First-principles data

formula & symmetry & case & method & remark & result \\
\hline
3R-WS2 & R3m & at 4.5 GPa & PBE+D3(BJ) & - & εs 13.0 \\
wolframite-type magnesium tungstate & P2/c, No. 13 & under biaxial strain of -0.8% in the (100) plane & PBEsol & - & ΔE vs. the undeformed cell 1.247 meV atom⁻¹; mean in-plane stress (negative in compression) -2.025 GPa \\
S2 Se1 Sn4 Te1 & Pm, No. 6 & at 3 GPa & PET-OMAD-S (machine-learned potential) & - & atomic volume 24.4 Å³ per atom \\
Hg5 S2 Se2 Te1 & Imm2, No. 44 & - & PBEsol & - & atomic volume 28.6 Å³ per atom \\
Cr1 Hf1 N3 Ti1 & P3m1, No. 156 & -1.2% [0001] uniaxial strain & SevenNet-l3i5 (machine-learned potential) & - & atomic volume 10.0 Å³ per atom \\
NaSr2CBr & P4mm & +1.5% uniaxial strain along [100] & SCAN & - & DOS near EF (about ±0.2 eV) 0.211 states/eV per atom \\
Pb3 S2 Se1 & P-3m1, No. 164 & - & MACE-MPA-0 (machine-learned potential) & - & lowest q = 0 optical phonon frequency ν_opt (minus sign if imaginary) 27.22 cm⁻¹ \\
wurtzite ZnSe & P63mc & +1.5% biaxial strain in the (0001) plane, other dimensions held & PBEsol & - & lowest q = 0 optical phonon frequency ν_opt (minus sign if imaginary) 52.35 cm⁻¹ \\
Mg2 O3 Zn1 & P-3m1, No. 164 & - & MACE-MPA-0+D3(BJ) (machine-learned potential) & - & atomic volume 9.5 Å³ per atom \\
CrFeSTe & P3m1 & - & SevenNet-l3i5 (machine-learned potential) & doubtful: it relaxed to a cell whose proportions differ from the given one's by over 8%; without LO-TO splitting & highest optical phonon frequency at Γ 373 cm⁻¹ \\
Si4 Ti3 W1 & Pm, No. 6 & at 7.5 GPa & rVV10 & - & DOS near EF (about ±0.2 eV) 0.552 states/eV per atom \\
Hf1 Se8 Ti1 Zr2 & Amm2, No. 38 & - & vdW-DF & doubtful & hole conductivity effective mass (directional harmonic mean) 0.315 m₀ \\
Hf2CSi & Pmmn & at 3 GPa & r2SCAN & - & atomic volume 15.4 Å³ per atom \\
O4 Pb2 S2 Ti1 Zr1 & I4mm, No. 107 & - & LDA & - & a-axis lattice constant 5.471 Å; c-axis lattice parameter 11.26 Å; density ρ 6.719 g/cc; mean nearest-neighbor separation 2.151 Å \\
In3GaTe4 & P3m1 & -1% biaxial strain in the (0001) plane & HSE06@PBE & - & calculated minimum direct energy gap 0.947 eV \\
anti-Ruddlesden-Popper Ca4Sb2O & - & under biaxial strain of -0.8% in the (001) plane & PBEsol & - & lowest q = 0 optical phonon frequency ν_opt (minus sign if imaginary) 58.21 cm⁻¹ \\